Calculated properties

1. GaAs (F-43m), in biaxial tension in (111), equal strains in the plane, free along its normal: RPBE (remark: not checked against measurements) ideal biaxial strength (first peak of the true stress) 9.68 GPa, engineering biaxial strain at the peak stress 20 %